We ran r2SCAN+rVV10 on rev-vdW-DF2 geometries on an ordered monolayer of the thiol C6H6S (R-SH → RS* + H*, R = phenyl, H* on a surface anion) on bare α-Al$_{2}$O$_{3}$(1$\bar{1}$02) slab (remark: not checked against measurements; a small difference, which magnifies errors) and found that its reaction energy per added molecule (on going from 2.74 to 4.11 per nm², negative if favourable) is -1.1 eV. We ran r2SCAN+rVV10 on rev-vdW-DF2 geometries on an ordered monolayer of the phosphonic acid C4H11O3P (R-PO(OH)2 → RPO3* + H2, R = butyl) on adsorbate-free Al(111) surface (remark: not checked against measurements; a thicker slab binds a little more weakly; a small difference, which magnifies errors; at one density or more, the molecules pull a cation off the surface, and may etch it) and found that its reaction energy per added molecule (on going from 4.15 to 4.84 per nm², negative if favourable) is -8.6 eV. When an ordered monolayer of the sulfonic acid C6H6O3S (R-SO3H → RSO3* + H*, R = phenyl, H* on a surface anion) on unpassivated (110) face of rutile-structured TiO$_{2}$ is calculated with optB88-vdW on rev-vdW-DF2 geometries (remark: not checked against measurements; sensitive to the slab's thickness; a small difference, which magnifies errors; at one density or more, not every molecule is bonded to the surface; at one density or more, protons moved, so the layer isn't quite the equation's product), the reaction energy per added molecule (on going from 3.49 to 5.23 per nm², negative if favourable) is -1.0 eV. When an ordered monolayer of C6H6O (R-OH → RO* + H*, R = phenyl, H* on a surface anion) on β-Ga$_{2}$O$_{3}$, clean (010) surface is calculated with optB88-vdW on rev-vdW-DF2 geometries (remark: not checked against measurements; the uncoated surface has a lower, rebuilt form; a small difference, which magnifies errors; at one density or more, includes a rearrangement of the surface), the reaction energy per added molecule (on going from 1.46 to 2.91 per nm², negative if favourable) is -2.1 eV. When an ordered monolayer of the carboxylic acid C3H6O2 (R-COOH → RCOO* + ½ H2, R = ethyl) on adsorbate-free W(110) surface is calculated with rev-vdW-DF2 (remark: not checked against measurements; a small difference, which magnifies errors; at one density or more, a carboxylate has bent over, and binds through its carbon too), the reaction energy per added molecule (on going from 3.54 to 4.04 per nm², negative if favourable) is -1.7 eV.